Simulation summary

Within LDA, the (001) surface of CmAs in Fm-3m (5.8 Å film) is found to have a net moment of 3.48 μB per atom.